Calculated properties

(110) CuCl, top Cu atom (originally bonded to 3 Cl) carrying 2 PEt3, 1.60 nm² cell
functional: r2SCAN+rVV10
remark: the whole slab distorted, so it may not be the real surface
Bader charge of the Cu atom: 0.31 e
total Bader charge of the ligands: 0.43 e
outward displacement of the Cu atom: 2.68 Å
length of the Cu atom's shortest bond to the surface: 2.39 Å
number of the Cu atom's remaining bonds to the surface: 1

zircon (ZrSiO4), Cu_Zr
functional: DFT (r2SCAN)
remark: this charge state isn't settled
Bader charge of the Cu atom (defect charge 0): 1.55 e